Calculated properties

## ZrIrRhIn in I-4m2
r²SCAN results
resistivity ρ at 300 K: 11.0 μΩ cm

## ScZrZn2 in Fm-3m
GGA-PBEsol results
resistivity ρ at 300 K: 48.0 μΩ cm

## SrCa3Cu in Pm-3m
r²SCAN results
resistivity ρ at 300 K: 20.1 μΩ cm

## TaCuZn2 in P4/mmm
GGA-PBEsol results
resistivity ρ at 300 K: 9.1 μΩ cm

## Ba2NiAuAs2 in P-6m2
GGA-PBEsol results
resistivity ρ at 300 K: 29.4 μΩ cm

## beta-Sn, -1.2% strain applied along the [100] axis
GGA-PBEsol results
resistivity ρ at 300 K: 9.8 μΩ cm
lab value: unstrained Sn (β (white tin), I41/amd): resistivity 11 μΩ cm (273 K)

## WNbMoAl in P4mm
GGA-PBEsol results
resistivity ρ at 300 K: 65.1 μΩ cm

## TaZnAl2 in P4/mmm
GGA-PBEsol results
resistivity ρ at 300 K: 13.2 μΩ cm

## TaAu3 in P-6m2
r²SCAN results
resistivity ρ at 300 K: 15.8 μΩ cm

## CaLuS2 in P63/mmc
r²SCAN results
resistivity ρ at 300 K: 26.6 μΩ cm

## Y2GeSi2 in Immm
r²SCAN results
resistivity ρ at 300 K: 27.5 μΩ cm

## SrAuSi in I-4m2
r²SCAN results
resistivity ρ at 300 K: 103.9 μΩ cm